{"compound": "tetragonal Pd5Sn2", "space_group": "P4/mmm, tetragonal", "method": "HSE06 hybrid DFT", "remark": "without LO-TO splitting", "highest Γ-point phonon frequency [cm^-1]": 216}